Computed values

## amorphous In-Ga-Zn-O (In:Ga:Zn = 10:1:1), O atom (bonded to 3 In and 1 Zn; 2.95 Å from the defect) at an O vacancy with one H 3.3 Å away (charge -1; as H on metal; the missing O was bonded to 2 Ga and 1 Zn; the metals nearest to the vacant site are Ga at 1.6 Å, In at 2.0 Å, Ga at 2.2 Å, Zn at 3.3 Å and In at 3.7 Å)
r2SCAN results
remark: not checked against measurements; a learned potential made the glass; it may ionize in a larger cell; metals trap two of the electrons, and in HSE06 such forms are almost never as stable as charge +1; includes a lasting rearrangement of the glass; without the cell's charged background, about 0.2 eV higher per unit of positive charge; with the core hole its sign may differ
initial-state O 1s core-level shift (CLS) from the mean O binding energy in the defect-free film: 0.42 eV
initial-state O 1s core-level binding energy shift relative to the same atom in the defect-free structure: 0.07 eV

## amorphous In-Ga-Zn-O (In:Ga:Zn = 1:4:1), O atom (bonded to 1 In, 1 Ga and 1 Zn; 2.62 Å from the defect) at interstitial H (charge -1; as H on metal; nearest metals Ga at 1.6 Å, Zn at 1.8 Å, Ga at 2.8 Å, Ga at 2.9 Å and Ga at 3.0 Å)
r2SCAN results
remark: not checked against measurements; a learned potential made the glass; usually not the lowest form at this charge; without the cell's charged background, about 0.2 eV higher per unit of positive charge; with the core hole its sign may differ
initial-state O 1s core-level shift (CLS) from the mean O binding energy in the defect-free film: -0.81 eV
initial-state O 1s core-level binding energy shift relative to the same atom in the defect-free structure: -0.28 eV

## amorphous In-Ga-Zn-O (In:Ga:Zn = 2:1:3), O atom (bonded to 1 In and 2 Zn; 3.77 Å from the defect) at an O vacancy holding two H (charge +2; as one H on metal and a hydroxyl; the missing O was bonded to 4 In; nearest metals In at 2.2 Å, In at 2.2 Å, In at 2.5 Å, Zn at 3.0 Å and In at 3.1 Å)
r2SCAN results
remark: not checked against measurements; a learned potential made the glass; includes a lasting rearrangement of the glass; without the cell's charged background, about 0.2 eV higher per unit of positive charge; with the core hole its sign may differ
initial-state O 1s core-level shift (CLS) from the mean O binding energy in the defect-free film: -0.16 eV
initial-state O 1s core-level binding energy shift relative to the same atom in the defect-free structure: -0.03 eV

## indium gallium oxide (amorphous, 1 In per 1 Ga), O atom (bonded to 1 In and 2 Ga; 3.09 Å from the defect) at interstitial H (charge +1; as a hydroxyl; nearest metals Ga at 2.5 Å, In at 2.7 Å, In at 2.7 Å, Ga at 2.8 Å and In at 3.1 Å)
r2SCAN results
remark: not checked against measurements; a learned potential made the glass; without the cell's charged background, about 0.2 eV higher per unit of positive charge; with the core hole its sign may differ
initial-state O 1s core-level shift (CLS) from the mean O binding energy in the defect-free film: 0.17 eV
initial-state O 1s core-level binding energy shift relative to the same atom in the defect-free structure: 0.43 eV

## gallium zinc oxide (amorphous, 1 Ga per 2 Zn), O atom (bonded to 2 Ga and 2 Zn; 3.64 Å from the defect) at an O vacancy (charge 0; the missing O was bonded to 1 Ga and 3 Zn; nearest metals Ga at 1.4 Å, Zn at 1.6 Å, Zn at 2.2 Å, Zn at 2.3 Å and Zn at 3.2 Å)
r2SCAN results
remark: not checked against measurements; a learned potential made the glass; with the core hole its sign may differ
initial-state O 1s core-level shift (CLS) from the mean O binding energy in the defect-free film: 0.90 eV
initial-state O 1s core-level binding energy shift relative to the same atom in the defect-free structure: 0.06 eV

## gallium zinc oxide (amorphous, 1 Ga per 1 Zn), O atom (bonded to 1 Ga and 3 Zn; 3.42 Å from the defect) at interstitial H (charge -1; as H on metal; nearest metals Ga at 1.6 Å, Zn at 2.2 Å, Ga at 2.5 Å, Zn at 2.9 Å and Zn at 3.0 Å)
r2SCAN results
remark: not checked against measurements; a learned potential made the glass; usually not the lowest form at this charge; without the cell's charged background, about 0.2 eV higher per unit of positive charge; with the core hole its sign may differ
initial-state O 1s core-level shift (CLS) from the mean O binding energy in the defect-free film: -0.25 eV
initial-state O 1s core-level binding energy shift relative to the same atom in the defect-free structure: -0.13 eV

## amorphous In-Ga-Zn-O (In:Ga:Zn = 1:3:2), O atom (bonded to 2 Ga and 1 Zn; 2.83 Å from the defect) at an O vacancy holding two H (charge +2; as one H on metal and a hydroxyl; the missing O was bonded to 1 Ga and 3 Zn; nearest metals Zn at 1.8 Å, Zn at 1.9 Å, Ga at 2.2 Å, Zn at 2.9 Å and Ga at 3.3 Å)
r2SCAN results
remark: not checked against measurements; a learned potential made the glass; without the cell's charged background, about 0.2 eV higher per unit of positive charge; with the core hole its sign may differ
initial-state O 1s core-level shift (CLS) from the mean O binding energy in the defect-free film: -0.02 eV
initial-state O 1s core-level binding energy shift relative to the same atom in the defect-free structure: 0.08 eV

## amorphous Ga2O3, O atom (bonded to 3 Ga; 2.64 Å from the defect) at an O vacancy holding one H (charge -1; as H on metal; the missing O was bonded to 3 Ga; nearest metals Ga at 1.5 Å, Ga at 1.7 Å, Ga at 2.0 Å, Ga at 3.1 Å and Ga at 3.3 Å)
r2SCAN results
remark: not checked against measurements; a learned potential made the glass; metals trap two of the electrons; without the cell's charged background, about 0.2 eV higher per unit of positive charge; with the core hole its sign may differ
initial-state O 1s core-level shift (CLS) from the mean O binding energy in the defect-free film: -0.49 eV
initial-state O 1s core-level binding energy shift relative to the same atom in the defect-free structure: -0.04 eV

## amorphous In-Zn oxide (In:Zn = 1:3), O atom (bonded to 1 In and 3 Zn; 2.69 Å from the defect) at an O vacancy holding one H (charge -1; as H on metal; the missing O was bonded to 2 In and 2 Zn; nearest metals Zn at 2.1 Å, In at 2.2 Å, In at 2.3 Å, Zn at 2.8 Å and Zn at 3.0 Å)
r2SCAN results
remark: not checked against measurements; a learned potential made the glass; it may ionize in a larger cell; metals trap two of the electrons, and in HSE06 such forms are almost never as stable as charge +1; without the cell's charged background, about 0.2 eV higher per unit of positive charge; with the core hole its sign may differ
initial-state O 1s core-level shift (CLS) from the mean O binding energy in the defect-free film: 0.37 eV
initial-state O 1s core-level binding energy shift relative to the same atom in the defect-free structure: -0.15 eV

## amorphous In-Ga-Zn-O (In:Ga:Zn = 2:3:1), O atom (bonded to 1 In and 2 Ga; 3.31 Å from the defect) (the higher in shift of 2 such) at interstitial H (charge -1; as a hydroxyl; nearest metals Ga at 2.4 Å, Ga at 2.5 Å, In at 2.6 Å, Ga at 2.8 Å and In at 3.2 Å)
r2SCAN results
remark: not checked against measurements; a learned potential made the glass; the structure isn't a minimum in HSE06; metals trap two of the electrons, and in HSE06 such forms are almost never as stable as charge +1; without the cell's charged background, about 0.2 eV higher per unit of positive charge; with the core hole its sign may differ
initial-state O 1s core-level shift (CLS) from the mean O binding energy in the defect-free film: 0.38 eV
initial-state O 1s core-level binding energy shift relative to the same atom in the defect-free structure: 0.08 eV

## gallium zinc oxide (amorphous, 5 Ga per 1 Zn), O atom (bonded to 2 Ga and 1 Zn; 2.28 Å from the defect) at interstitial H (charge +1; as a hydroxyl; nearest metals Ga at 2.4 Å, Ga at 2.4 Å, Ga at 2.8 Å, Ga at 3.0 Å and Ga at 3.1 Å)
r2SCAN results
remark: not checked against measurements; a learned potential made the glass; without the cell's charged background, about 0.2 eV higher per unit of positive charge; with the core hole its sign may differ
initial-state O 1s core-level shift (CLS) from the mean O binding energy in the defect-free film: -0.12 eV
initial-state O 1s core-level binding energy shift relative to the same atom in the defect-free structure: 0.25 eV

## amorphous In-Ga-Zn oxide (In:Ga:Zn = 2:1:2), O atom (bonded to 2 In and 1 Zn; 3.60 Å from the defect) at two interstitial H from a split H2 (charge 0; as one H on metal and a hydroxyl; the metals nearest to either H are In at 1.9 Å, Zn at 2.4 Å, Zn at 2.4 Å, Zn at 2.5 Å and Zn at 2.5 Å)
r2SCAN results
remark: not checked against measurements; a learned potential made the glass; with the core hole its sign may differ
initial-state O 1s core-level shift (CLS) from the mean O binding energy in the defect-free film: -0.30 eV
initial-state O 1s core-level binding energy shift relative to the same atom in the defect-free structure: 0.08 eV

## amorphous In-Ga-Zn-O (In:Ga:Zn = 5:1:3), O atom (bonded to 3 In and 1 Zn; to 4 In without the defect; 2.65 Å from the defect) at an O vacancy holding one H (charge -1; as H on metal; the missing O was bonded to 2 In and 2 Zn; nearest metals Zn at 1.7 Å, Zn at 2.0 Å, In at 2.3 Å, In at 2.4 Å and Ga at 3.5 Å)
r2SCAN results
remark: not checked against measurements; a learned potential made the glass; it may ionize in a larger cell; metals trap two of the electrons, and in HSE06 such forms are almost never as stable as charge +1; without the cell's charged background, about 0.2 eV higher per unit of positive charge; with the core hole its sign may differ
initial-state O 1s core-level shift (CLS) from the mean O binding energy in the defect-free film: 0.04 eV
initial-state O 1s core-level binding energy shift relative to the same atom in the defect-free structure: 0.01 eV

## amorphous In-Zn oxide (In:Zn = 5:1), O atom (bonded to 3 In and 1 Zn; 3.41 Å from the defect) at interstitial H (charge -1; as a hydroxyl; nearest metals Zn at 2.2 Å, In at 2.3 Å, In at 2.6 Å, In at 2.8 Å and In at 3.4 Å)
r2SCAN results
remark: not checked against measurements; a learned potential made the glass; it may ionize in a larger cell; metals trap two of the electrons, and in HSE06 such forms are almost never as stable as charge +1; without the cell's charged background, about 0.2 eV higher per unit of positive charge; with the core hole its sign may differ
initial-state O 1s core-level shift (CLS) from the mean O binding energy in the defect-free film: 0.33 eV
initial-state O 1s core-level binding energy shift relative to the same atom in the defect-free structure: -0.21 eV

## amorphous In-Ga-Zn-O (In:Ga:Zn = 3:1:1), O atom (neighbours Zn at 2.05 Å (which has 4 O), Zn at 2.08 Å (4 O), In at 2.10 Å (5 O), In at 2.16 Å (4 O); 2.46 Å from the defect) at an O vacancy (charge +2; the missing O was bonded to 3 In and 1 Zn; nearest metals In at 2.5 Å, In at 2.6 Å, Zn at 2.7 Å, In at 2.9 Å and In at 3.4 Å)
r2SCAN results
remark: not checked against measurements; a learned potential made the glass; without the cell's charged background, about 0.2 eV higher per unit of positive charge; with the core hole its sign may differ
initial-state O 1s core-level shift (CLS) from the mean O binding energy in the defect-free film: 0.93 eV
initial-state O 1s core-level binding energy shift relative to the same atom in the defect-free structure: 0.95 eV

## amorphous In-Zn oxide (In:Zn = 1:5), O atom (neighbours Zn at 1.99 Å (which has 5 O), Zn at 2.00 Å (4 O), Zn at 2.01 Å (4 O), Zn at 2.03 Å (4 O)), defect-free, quenched sample 3
r2SCAN results
remark: not checked against measurements; a learned potential made the glass
initial-state O 1s core-level shift (CLS) from the mean O binding energy in the defect-free film: 0.20 eV

## non-crystalline In2O3, O atom (bonded to 4 In; 2.47 Å from the defect) at interstitial H (charge -1; as H on metal; nearest metals In at 1.7 Å, In at 2.2 Å, In at 2.6 Å, In at 2.8 Å and In at 2.9 Å)
r2SCAN results
remark: not checked against measurements; a learned potential made the glass; usually not the lowest form at this charge; without the cell's charged background, about 0.2 eV higher per unit of positive charge; with the core hole its sign may differ
initial-state O 1s core-level shift (CLS) from the mean O binding energy in the defect-free film: -0.19 eV
initial-state O 1s core-level binding energy shift relative to the same atom in the defect-free structure: -0.22 eV

## amorphous In-Ga-Zn-O (In:Ga:Zn = 4:1:1), O atom (bonded to 3 In; 2.29 Å from the defect) at an O vacancy with one H 2.9 Å away (charge -1; as H on metal; the missing O was bonded to 3 In and 1 Zn; the metals nearest to the vacant site are In at 1.9 Å, In at 2.1 Å, Zn at 2.2 Å, In at 2.2 Å and In at 3.6 Å)
r2SCAN results
remark: not checked against measurements; a learned potential made the glass; it may ionize in a larger cell; metals trap two of the electrons, and in HSE06 such forms are almost never as stable as charge +1; without the cell's charged background, about 0.2 eV higher per unit of positive charge; with the core hole its sign may differ
initial-state O 1s core-level shift (CLS) from the mean O binding energy in the defect-free film: -0.76 eV
initial-state O 1s core-level binding energy shift relative to the same atom in the defect-free structure: 0.03 eV

## amorphous In-Ga oxide (In:Ga = 1:5), O atom (bonded to 3 Ga; 2.75 Å from the defect) at interstitial H (charge -1; as H on metal; nearest metals Ga at 1.5 Å, Ga at 2.2 Å, Ga at 2.6 Å, Ga at 3.2 Å and Ga at 3.3 Å)
r2SCAN results
remark: not checked against measurements; a learned potential made the glass; usually not the lowest form at this charge; without the cell's charged background, about 0.2 eV higher per unit of positive charge; with the core hole its sign may differ
initial-state O 1s core-level shift (CLS) from the mean O binding energy in the defect-free film: 0.03 eV
initial-state O 1s core-level binding energy shift relative to the same atom in the defect-free structure: 0.16 eV

## amorphous Ga-Zn oxide (Ga:Zn = 1:5), O atom (bonded to 1 Ga and 3 Zn; 2.82 Å from the defect) at an O vacancy (charge +2; the missing O was bonded to 1 Ga and 2 Zn; nearest metals Zn at 2.0 Å, Zn at 2.7 Å, Ga at 2.7 Å, Zn at 2.8 Å and Zn at 3.0 Å)
r2SCAN results
remark: not checked against measurements; a learned potential made the glass; includes a lasting rearrangement of the glass; without the cell's charged background, about 0.2 eV higher per unit of positive charge; with the core hole its sign may differ
initial-state O 1s core-level shift (CLS) from the mean O binding energy in the defect-free film: 0.60 eV
initial-state O 1s core-level binding energy shift relative to the same atom in the defect-free structure: 0.03 eV

## gallium zinc oxide (amorphous, 2 Ga per 1 Zn), O atom (neighbours Ga at 1.86 Å (which has 4 O), Zn at 1.95 Å (3 O), Zn at 2.10 Å (4 O), Zn at 2.13 Å (4 O); 2.48 Å from the defect) at an O vacancy holding one H (charge +1; as H on metal; the missing O was bonded to 2 Ga and 1 Zn; nearest metals Zn at 1.9 Å, Ga at 2.0 Å, Ga at 2.5 Å, Ga at 3.1 Å and Ga at 3.2 Å)
r2SCAN results
remark: not checked against measurements; a learned potential made the glass; without the cell's charged background, about 0.2 eV higher per unit of positive charge; with the core hole its sign may differ
initial-state O 1s core-level shift (CLS) from the mean O binding energy in the defect-free film: 0.79 eV
initial-state O 1s core-level binding energy shift relative to the same atom in the defect-free structure: 0.64 eV

## underdense amorphous InGaZnO4 of density 5.53 g/cm³, O atom (bonded to 2 In and 1 Ga; 3.63 Å from the defect) at interstitial H (charge +1; as a hydroxyl; nearest metals In at 2.7 Å, In at 2.8 Å, In at 3.0 Å, Ga at 3.2 Å and Ga at 3.3 Å)
r2SCAN results
remark: not checked against measurements; a learned potential made the glass; includes a lasting rearrangement of the glass; without the cell's charged background, about 0.2 eV higher per unit of positive charge; with the core hole its sign may differ
initial-state O 1s core-level shift (CLS) from the mean O binding energy in the defect-free film: -0.20 eV
initial-state O 1s core-level binding energy shift relative to the same atom in the defect-free structure: -0.29 eV

## amorphous In-Zn oxide (In:Zn = 1:2), O atom (bonded to 4 Zn; 3.81 Å from the defect) at interstitial H (charge -1; as a hydroxyl; nearest metals In at 2.4 Å, Zn at 2.5 Å, Zn at 2.5 Å, In at 2.6 Å and Zn at 3.4 Å)
r2SCAN results
remark: not checked against measurements; a learned potential made the glass; it may ionize in a larger cell; metals trap two of the electrons, and in HSE06 such forms are almost never as stable as charge +1; without the cell's charged background, about 0.2 eV higher per unit of positive charge; with the core hole its sign may differ
initial-state O 1s core-level shift (CLS) from the mean O binding energy in the defect-free film: 0.26 eV
initial-state O 1s core-level binding energy shift relative to the same atom in the defect-free structure: 0.03 eV

## indium zinc oxide (amorphous, 2 In per 1 Zn), O atom (bonded to 2 In and 2 Zn; 3.40 Å from the defect) at interstitial H (charge -1; as a hydroxyl; nearest metals Zn at 2.4 Å, In at 2.8 Å, In at 2.9 Å, In at 3.0 Å and In at 3.1 Å)
r2SCAN results
remark: not checked against measurements; a learned potential made the glass; metals trap two of the electrons, and in HSE06 such forms are almost never as stable as charge +1; without the cell's charged background, about 0.2 eV higher per unit of positive charge; with the core hole its sign may differ
initial-state O 1s core-level shift (CLS) from the mean O binding energy in the defect-free film: 0.26 eV
initial-state O 1s core-level binding energy shift relative to the same atom in the defect-free structure: 0.14 eV